Within BEEF-vdW, Hf2TiGe2 [P4/mbm] is found to have a density of states within about 0.2 eV of the Fermi level of 0.858 states/eV per atom.
Within DFT (r2SCAN), IrAg<sub>2</sub>BaF<sub>8</sub> [P2/m, no. 10] is found to have a formation energy of -2.14 eV per atom.
Within hybrid DFT (HSE06), NiInCo<sub>4</sub> [P-6m2, no. 187] (remark: doubtful) is found to have a lowest optical phonon at the zone centre (negative if imaginary) of 66.23 cm⁻¹.
GaCoRhHf [F-43m, no. 216] (+3.6% shear deformation between [110] and [001]) was studied in DFT-PBEsol, where its theoretical band gap equals 0.00 eV.
Sn<sub>4</sub>SrBa [P2/m, no. 10] was studied in MACE-MPA-0 (machine-learned potential) (remark: doubtful: it relaxed to a cell whose proportions differ from the given one's by over 8%), where its volume equals 33.7 Å³ per atom.
Within hybrid DFT (HSE06), Ir<sub>2</sub>Nb<sub>3</sub>Ti<sub>3</sub> [Pmm2, no. 25] is found to have a theoretical band gap of 0.00 eV.
VNb<sub>3</sub>Se<sub>10</sub> [Pm, no. 6] ((001) plane strained biaxially by +1%) was studied in HSE03, where its theoretical smallest direct gap equals 0.284 eV.
Mg<sub>2</sub>GeS<sub>4</sub> [P-3m1, no. 164] was studied in DFT-PBEsol, where its lowest optical phonon at the zone centre (negative if imaginary) equals 90.42 cm⁻¹, its mean electronic relative permittivity equals 5.539 and its long-wavelength refractive index (mean over directions) equals 2.353.
Within MGGAC, C10H7F2N3O [P-1] (at 1 GPa) is found to have a theoretical band gap of 3.70 eV.
AlGaZn<sub>2</sub> [C2/m, no. 12] ((001) plane strained biaxially by -1.2%) was studied in DFT (r2SCAN), where its longest distance from Al to its first shell of neighbours equals 2.853 Å and its strain normal to the (001) plane equals 0.877 %.
Within PET-OMat-S (machine-learned potential), Co2GaGe [Fm-3m] is found to have a lowest optical phonon at the zone centre (negative if imaginary) of 168.3 cm⁻¹.
BaSrSnBiO6 [F-43m] was studied in r²SCAN-L, where its theoretical band gap equals 0.00 eV.
wolframite-type magnesium tungsten oxide [P2/c, no. 13] (ε_[010] = -0.5%, uniaxial) was studied in DFT (r2SCAN), where its energy relative to the unstrained cell equals 0.196 meV/atom and its uniaxial stress, positive in tension equals -0.917 GPa.
Within LDA (VWN), Ni<sub>5</sub>Pd<sub>4</sub>PtFe<sub>2</sub> [Pm, no. 6] is found to have a magnetic moment of 0.88 μB per atom.
CrPd3Rh5 [Imm2] was studied in r²SCAN+rVV10 (remark: doubtful: it includes the strain energy of another functional's geometry), where its formation energy equals -0.01 eV per atom.
Within hybrid DFT (HSE06), Mo<sub>3</sub>HfC<sub>2</sub>N<sub>2</sub> [C2/m, no. 12] is found to have a density of states within about 0.2 eV of the Fermi level of 0.116 states/eV per atom.